Simulation summary

compound & space group & system & theory & remark & result \\
\hline
Zr2HfO6 & Immm & at p = 4 GPa & PET-MAD-S 1.6 (machine-learned potential) & - & cell volume per atom 10.7 Å3/atom \\
TiWO4 & Cmmm & - & PET-MAD-S 1.6 (machine-learned potential) & - & cell volume per atom 10.8 Å3/atom \\
ordered Ga0.5Al0.5As & Pmc21 & - & HSE06 & - & calculated band gap 1.76 eV \\
BiScSe2Te & - & freestanding sheet & revPBE & doubtful & E_vac − E_CBM 4.08 eV \\